First-principles data

Q: What does r²SCAN+rVV10 give for the (110) surface of HgIn2Se4 (I-4) (remark: may be polar)?
A: The surface formation energy is 0.59 J/m².

Q: What does r2SCAN give for a (101̄2)-oriented surface of Mg₃P₂ (trimagnesium diphosphide) (P3̄m1)?
A: The surface formation energy is 0.70 J/m².

Task: estimate the r2SCAN result for the (10-10) surface of Co2Al (P-3m1).
Answer: surface formation energy 2.46 J/m²

Q: What does r2SCAN give for a (110)-oriented surface of Sc₂TiO₅ (Cmc2₁)?
A: The surface formation energy is 0.91 J/m².